Simulation summary

At the r2SCAN meta-GGA level, SrAuIn in P-62m, #189 shows an Au 5d electron count per atom (filled states) of 9.7, a centroid of the occupied Au 5d PDOS (EF = 0) of -4.79 eV, an In 5s electron count per atom (filled states) of 1.5, a centroid of the occupied In 5s PDOS (EF = 0) of -5.27 eV, an In 5p electron count per atom (filled states) of 2.6 and a centroid of the occupied In 5p PDOS (EF = 0) of -2.32 eV.
According to r²SCAN+rVV10, RbSnGeCl5 in C2/c, #15 has a Rb 4p electron count per atom (filled states) of 6.0, a rubidium 4p band centre (filled states only, valence band top at zero) of -10.02 eV, a Sn 5s electron count per atom (filled states) of 1.9, a tin 5s band centre (filled states only, valence band top at zero) of -4.96 eV, a Sn 5p electron count per atom (filled states) of 1.3 and a Ge 4s electron count per atom (filled states) of 1.9.
At the r2SCAN meta-GGA level, Th2CoC in Cmcm, #63 shows a C 2p electron count per atom (filled states) of 3.1 and a centroid of the occupied C 2p PDOS (EF = 0) of -1.89 eV.
According to r2SCAN meta-GGA, RbAu3Ga2 in Pnma, #62 has a Rb 4p electron count per atom (filled states) of 6.0, a centroid of the occupied Rb 4p PDOS (EF = 0) of -12.25 eV, an Au 5d electron count per atom (filled states) of 9.7, a centroid of the occupied Au 5d PDOS (EF = 0) of -4.80 eV, a Ga 4s electron count per atom (filled states) of 1.3 and a centroid of the occupied Ga 4s PDOS (EF = 0) of -6.89 eV.
According to r²SCAN+rVV10, C10H11NO2S in P-1 has a C 2p electron count per atom (filled states) of 2.7, a carbon 2p band centre (filled states only, valence band top at zero) of -4.61 eV, a H 1s electron count per atom (filled states) of 0.7, a hydrogen 1s band centre (filled states only, valence band top at zero) of -5.05 eV, an O 2p electron count per atom (filled states) of 4.6 and an oxygen 2p band centre (filled states only, valence band top at zero) of -3.30 eV.
At the r2SCAN meta-GGA level, Pa2O4S in R-3m, #166 shows a Pa 6d electron count per atom (filled states) of 1.7, a protactinium 6d band centre (filled states only, valence band top at zero) of -4.70 eV, a Pa 5f electron count per atom (filled states) of 1.4, a protactinium 5f band centre (filled states only, valence band top at zero) of -3.17 eV, an O 2p electron count per atom (filled states) of 4.5 and an oxygen 2p band centre (filled states only, valence band top at zero) of -3.81 eV.
According to r2SCAN meta-GGA, Pt3B in P6322, #182 has a Pt 5d electron count per atom (filled states) of 8.9, a centroid of the occupied Pt 5d PDOS (EF = 0) of -3.47 eV, a B 2p electron count per atom (filled states) of 2.5 and a centroid of the occupied B 2p PDOS (EF = 0) of -5.76 eV.
At the r2SCAN meta-GGA level, Ti2Pt3Cu4 in C2/m, #12 shows a Ti 3d electron count per atom (filled states) of 2.9, a centroid of the occupied Ti 3d PDOS (EF = 0) of -2.84 eV, a Pt 5d electron count per atom (filled states) of 9.0, a centroid of the occupied Pt 5d PDOS (EF = 0) of -4.01 eV, a Cu 3d electron count per atom (filled states) of 9.7 and a centroid of the occupied Cu 3d PDOS (EF = 0) of -3.17 eV.